We ran r²SCAN on a pair made of interstitial N and interstitial H in m-HfO2 (charge 0, C1 symmetry, local vibrational mode: the 4th highest of 4, mainly a stretch of O-N) (remark: its lab check passed, but had no case like this) and found that its harmonic wavenumber is 902 cm-1, its harmonic wavenumber (¹⁵N in place of ¹⁴N at the defect's N) is 887 cm-1 and its harmonic wavenumber (¹⁸O in place of ¹⁶O at an O 1.48 Å from the defect's N) is 878 cm-1.

When a C atom (bonded to 3 H and O; one of 4 alike) of intact adsorbed Hf(OMe)4 on dried a-SiO2 slab with a free OH coverage of 1.4 nm⁻² and strained Si exposed at the surface (at a coverage of 0.69/nm²) is calculated with PBEsol ΔSCF on r²SCAN+rVV10 geometries (remark: its lab check passed, but had no case like this; one small patch, and a learned potential made the glass; the surface is metastable, as it has a lower form; at best metastable, as a reacted form is lower), the core-level C 1s binding energy (from the vacuum level of the adsorbate-free surface, calibrated to one measured line) is 292.70 eV.

We ran GGA-PBEsol on polar orthorhombic (Pca21) Hf0.5Zr0.5O2 with Se on 3.12% of the anion sites (stress-free, one quasi-random Hf16Zr16O62Se2 cell, single domain, axis 1 the long one and 3 along the polarization as counted from fluorite) (remark: not checked against measurements) and found that its piezoelectric constant d33 is -3.4 pm/V, its piezoelectric constant d31 is 0.5 pm/V, its piezoelectric constant d32 is -5.7 pm/V, its piezoelectric constant d15 is -3.1 pm/V, its piezoelectric constant d24 is 11.4 pm/V and its piezoelectric constant d33,f of a clamped film (along c) is -5.30 pm/V.

When the Be–Sb pair (neutral atoms, isolated) (lowest-energy state found, separate α and β spatial orbitals) is calculated with scalar-relativistic Hartree-Fock (remark: unlike r2SCAN's), the net number of unpaired spins (1.8 Å apart) is 3 and the net number of unpaired spins (2 Å apart) is 3.

When the reaction O-H* + Ru(dmbd)(CO)3 → O-Ru(CO)3(dmbd·H)* (Ru(dmbd)(CO)3 = tricarbonyl(2,3-dimethylbutadiene)ruthenium) on a-TiO2 with a surface OH coverage of 4.1 per nm² (surface cell area 1.46 nm², p = 10 Pa) is calculated with transition-state theory on r²SCAN+rVV10 (remark: this method missed its lab check on sticking probabilities; a lower path may exist; one patch of a glass that a learned potential made), the Arrhenius activation energy of the reaction from the adsorbed state (250 °C) is 0.76 eV, the log10 of the prefactor of the reaction from the adsorbed state in s⁻¹ (250 °C) is 12.6, the log10 of the rate constant of the reaction from the adsorbed state in s⁻¹ (250 °C) is 5.3, the log10 of the reverse rate constant in s⁻¹ (250 °C) is 9.1 and the log10 of the forward rate per site in s⁻¹, ignoring the reverse reaction (250 °C) is -0.1.

We ran r²SCAN ΔSCF on r²SCAN+rVV10 geometries on a surface Si atom (bonded to 3 N, and to Cl of the adsorbate; 0.4 Å below the adsorbate-free surface's top heavy atom; one of 3 alike) beside intact adsorbed BCl3 on beta-Si3N4 (0001) (clean surface) (at a coverage of 0.67/nm²) (remark: its lab check passed, but had no case like this; the surface is metastable, as it has a lower form; at best metastable, as a reacted form is lower) and found that its core-level Si 2p3/2 binding energy (from the vacuum level of the adsorbate-free surface, calibrated to one measured line) is 107.54 eV, its core-level Si 2p3/2 binding-energy shift (relative to the substrate's own line) is 0.73 eV, its initial-state part of the Si 2p3/2 shift (relative to the substrate's own line) is 0.83 eV and its final-state (screening) part of the Si 2p3/2 shift (relative to the substrate's own line) is -0.10 eV.

When a Ge atom (in Cl3Ge; bonded to 3 Cl, and to O of the surface) of reacted GeCl4 (split into Cl3Ge (on Al and O) and Cl (on Al)) on bare α-Al2O3(0001) (coverage 0.73 per nm²) is calculated with r²SCAN ΔSCF on r²SCAN+rVV10 geometries (remark: its lab check passed, but had no case like this; a 3p hole stands in for the 3d one; other products may be lower; less sure, as electrons probably drifted into a level that the hole pulls down), the core-level Ge 3d5/2 binding energy (from the vacuum level of the adsorbate-free surface, calibrated to one measured line) is 38.11 eV.

When the ligand redistribution SiBr4(g) + AlH3(g) → SiHBr3(g) + AlH2Br(g) is calculated with ωB97M-V//ωB97X-D3(BJ) (remark: not checked against measurements), the transition-state enthalpy at 298 K (relative to the separated reactants, singlet path, step 1 of 2) is 2.0 kJ/mol.